Simulation summary

- LaPdTe [P63/mmc]: DFT-PBE mean atomic volume 25.7 Å^3/atom
- Ta2H [R3]: DFT-r2SCAN magnetic moment per atom 0.00 μ_B/atom